First-principles data

Task: estimate the r2SCAN result for C6Ti5W (C2/m, monoclinic).
Answer: interband part of Im ε(ω) at a photon energy of 3 eV 21 and interband part of Im ε(ω) at a photon energy of 5 eV 11

Task: estimate the r2SCAN result for SrYPd4 (F-43m).
Answer: interband part of Im ε(ω) at a photon energy of 0.5 eV 31, interband part of Im ε(ω) at a photon energy of 0.75 eV 40, interband part of Im ε(ω) at a photon energy of 1 eV 44, interband part of Im ε(ω) at a photon energy of 1.25 eV 22, interband part of Im ε(ω) at a photon energy of 1.5 eV 30 and interband part of Im ε(ω) at a photon energy of 2 eV 15

Task: estimate the r2SCAN result for Al4Cu15Sn (P4/mmm, tetragonal).
Answer: interband part of Im ε(ω) at a photon energy of 3 eV 11 and interband part of Im ε(ω) at a photon energy of 5 eV 7.1

Task: estimate the r2SCAN result for Cs4NaO12U3 (Im-3m, cubic).
Answer: interband part of Im ε(ω) at a photon energy of 3 eV 2.8 and interband part of Im ε(ω) at a photon energy of 5 eV 2.7

Task: estimate the r2SCAN result for Cr2RhV3 (P4/mmm, tetragonal).
Answer: interband part of Im ε(ω) at a photon energy of 3 eV 28 and interband part of Im ε(ω) at a photon energy of 5 eV 10

Q: What does r2SCAN give for AlC2HfTa2 (P6_3/mmc, hexagonal)?
A: The interband part of Im ε(ω) at a photon energy of 0.5 eV is 18, the interband part of Im ε(ω) at a photon energy of 0.75 eV is 20, the interband part of Im ε(ω) at a photon energy of 1 eV is 21, the interband part of Im ε(ω) at a photon energy of 1.25 eV is 21, the interband part of Im ε(ω) at a photon energy of 1.5 eV is 19 and the interband part of Im ε(ω) at a photon energy of 2 eV is 21.

Q: What does r2SCAN give for Au4BaGaIn2 (R-3m, rhombohedral)?
A: The interband part of Im ε(ω) at a photon energy of 3 eV is 10 and the interband part of Im ε(ω) at a photon energy of 5 eV is 3.5.

Q: What does r2SCAN give for B3Fe5 (I4/mcm, tetragonal)?
A: The interband part of Im ε(ω) at a photon energy of 0.5 eV is 64, the interband part of Im ε(ω) at a photon energy of 0.75 eV is 50, the interband part of Im ε(ω) at a photon energy of 1 eV is 38, the interband part of Im ε(ω) at a photon energy of 1.25 eV is 29, the interband part of Im ε(ω) at a photon energy of 1.5 eV is 22 and the interband part of Im ε(ω) at a photon energy of 2 eV is 19.

Q: What does r2SCAN give for Sr2Ni3PtGe4 (P-4m2)?
A: The interband part of Im ε(ω) at a photon energy of 3 eV is 7.0 and the interband part of Im ε(ω) at a photon energy of 5 eV is 6.5.

Q: What does r2SCAN give for La2Mg4NiPt (Amm2, orthorhombic)?
A: The interband part of Im ε(ω) at a photon energy of 3 eV is 9.9 and the interband part of Im ε(ω) at a photon energy of 5 eV is 4.8.

Task: estimate the r²SCAN+rVV10 result for Ca3PtSn3Bi2 (P-62m).
Answer: interband part of Im ε(ω) at a photon energy of 3 eV 11 and interband part of Im ε(ω) at a photon energy of 5 eV 8.3

Task: estimate the r2SCAN result for Ni3Zn (I4/mmm).
Answer: interband part of Im ε(ω) at a photon energy of 3 eV 8.9 and interband part of Im ε(ω) at a photon energy of 5 eV 7.4

Q: What does r²SCAN+rVV10 give for La4GeBi2Se (P2/m)?
A: The interband part of Im ε(ω) at a photon energy of 0.5 eV is 24, the interband part of Im ε(ω) at a photon energy of 0.75 eV is 15, the interband part of Im ε(ω) at a photon energy of 1 eV is 13, the interband part of Im ε(ω) at a photon energy of 1.25 eV is 12, the interband part of Im ε(ω) at a photon energy of 1.5 eV is 11 and the interband part of Im ε(ω) at a photon energy of 2 eV is 7.6.

Q: What does r2SCAN give for Ba2RhPd3Ge4 (P-4m2)?
A: The interband part of Im ε(ω) at a photon energy of 3 eV is 6.1 and the interband part of Im ε(ω) at a photon energy of 5 eV is 7.7.

Task: estimate the r2SCAN result for Ge4Ni3 (C2/m, monoclinic).
Answer: interband part of Im ε(ω) at a photon energy of 0.5 eV 62, interband part of Im ε(ω) at a photon energy of 0.75 eV 51, interband part of Im ε(ω) at a photon energy of 1 eV 34, interband part of Im ε(ω) at a photon energy of 1.25 eV 28, interband part of Im ε(ω) at a photon energy of 1.5 eV 26 and interband part of Im ε(ω) at a photon energy of 2 eV 23

Task: estimate the r2SCAN result for Ga2Mg3Rh (Immm, orthorhombic).
Answer: interband part of Im ε(ω) at a photon energy of 0.5 eV 68, interband part of Im ε(ω) at a photon energy of 0.75 eV 34, interband part of Im ε(ω) at a photon energy of 1 eV 23, interband part of Im ε(ω) at a photon energy of 1.25 eV 22, interband part of Im ε(ω) at a photon energy of 1.5 eV 21 and interband part of Im ε(ω) at a photon energy of 2 eV 9.8

Q: What does r2SCAN give for BaGaMg2Zn (I4mm, tetragonal)?
A: The interband part of Im ε(ω) at a photon energy of 3 eV is 8.0 and the interband part of Im ε(ω) at a photon energy of 5 eV is 3.7.

Task: estimate the r2SCAN result for Nb2V4C3P3 (C2/c).
Answer: interband part of Im ε(ω) at a photon energy of 0.5 eV 52, interband part of Im ε(ω) at a photon energy of 0.75 eV 43, interband part of Im ε(ω) at a photon energy of 1 eV 37, interband part of Im ε(ω) at a photon energy of 1.25 eV 29, interband part of Im ε(ω) at a photon energy of 1.5 eV 27 and interband part of Im ε(ω) at a photon energy of 2 eV 20

Task: estimate the r2SCAN result for HfLa2P4Sc (P2/m, monoclinic).
Answer: interband part of Im ε(ω) at a photon energy of 3 eV 10 and interband part of Im ε(ω) at a photon energy of 5 eV 9.0

Q: What does r2SCAN give for CuIn4Ir (P4/mmm, tetragonal)?
A: The interband part of Im ε(ω) at a photon energy of 0.5 eV is 52, the interband part of Im ε(ω) at a photon energy of 0.75 eV is 45, the interband part of Im ε(ω) at a photon energy of 1 eV is 36, the interband part of Im ε(ω) at a photon energy of 1.25 eV is 18, the interband part of Im ε(ω) at a photon energy of 1.5 eV is 13 and the interband part of Im ε(ω) at a photon energy of 2 eV is 11.

Task: estimate the r2SCAN result for La2Au4Al3Ge (P-4m2).
Answer: interband part of Im ε(ω) at a photon energy of 3 eV 7.9 and interband part of Im ε(ω) at a photon energy of 5 eV 7.4

Task: estimate the r2SCAN result for Zr2Pt (I4/mcm).
Answer: interband part of Im ε(ω) at a photon energy of 0.5 eV 122, interband part of Im ε(ω) at a photon energy of 0.75 eV 78, interband part of Im ε(ω) at a photon energy of 1 eV 41, interband part of Im ε(ω) at a photon energy of 1.25 eV 37, interband part of Im ε(ω) at a photon energy of 1.5 eV 31 and interband part of Im ε(ω) at a photon energy of 2 eV 20

Task: estimate the r2SCAN result for Ra2ZnReO6 (Fm-3m).
Answer: interband part of Im ε(ω) at a photon energy of 3 eV 1.4 and interband part of Im ε(ω) at a photon energy of 5 eV 2.0

Q: What does r2SCAN give for FeGeZn (Pmmm, orthorhombic)?
A: The interband part of Im ε(ω) at a photon energy of 0.5 eV is 25, the interband part of Im ε(ω) at a photon energy of 0.75 eV is 21, the interband part of Im ε(ω) at a photon energy of 1 eV is 19, the interband part of Im ε(ω) at a photon energy of 1.25 eV is 21, the interband part of Im ε(ω) at a photon energy of 1.5 eV is 20 and the interband part of Im ε(ω) at a photon energy of 2 eV is 23.

Task: estimate the r2SCAN result for InIr2SiSr2 (P4mm, tetragonal).
Answer: interband part of Im ε(ω) at a photon energy of 0.5 eV 3.1, interband part of Im ε(ω) at a photon energy of 0.75 eV 2.9, interband part of Im ε(ω) at a photon energy of 1 eV 11, interband part of Im ε(ω) at a photon energy of 1.25 eV 28, interband part of Im ε(ω) at a photon energy of 1.5 eV 26 and interband part of Im ε(ω) at a photon energy of 2 eV 14

Task: estimate the r2SCAN result for AuPt2Sr3 (Cmmm, orthorhombic).
Answer: interband part of Im ε(ω) at a photon energy of 3 eV 8.3 and interband part of Im ε(ω) at a photon energy of 5 eV 4.7

Q: What does r2SCAN give for Ag4Ca2Ga3In (P-4m2, tetragonal)?
A: The interband part of Im ε(ω) at a photon energy of 3 eV is 5.3 and the interband part of Im ε(ω) at a photon energy of 5 eV is 4.6.

Q: What does r2SCAN give for Au2Ga3Sc3 (P-62m, hexagonal)?
A: The interband part of Im ε(ω) at a photon energy of 3 eV is 16 and the interband part of Im ε(ω) at a photon energy of 5 eV is 7.2.

Q: What does r2SCAN give for Au4Pd5Zn (P4/mmm, tetragonal)?
A: The interband part of Im ε(ω) at a photon energy of 3 eV is 10 and the interband part of Im ε(ω) at a photon energy of 5 eV is 5.1.

Q: What does r²SCAN+rVV10 give for Sr2InN (Cmcm)?
A: The interband part of Im ε(ω) at a photon energy of 0.5 eV is 52, the interband part of Im ε(ω) at a photon energy of 0.75 eV is 17, the interband part of Im ε(ω) at a photon energy of 1 eV is 7.7, the interband part of Im ε(ω) at a photon energy of 1.25 eV is 6.5, the interband part of Im ε(ω) at a photon energy of 1.5 eV is 6.3 and the interband part of Im ε(ω) at a photon energy of 2 eV is 10.

Q: What does r2SCAN give for InZn16Zr2 (R3m, rhombohedral)?
A: The interband part of Im ε(ω) at a photon energy of 3 eV is 34 and the interband part of Im ε(ω) at a photon energy of 5 eV is 6.2.

Task: estimate the r2SCAN result for GdIrK2O6 (Fm-3m, cubic).
Answer: interband part of Im ε(ω) at a photon energy of 3 eV 1.6 and interband part of Im ε(ω) at a photon energy of 5 eV 0.10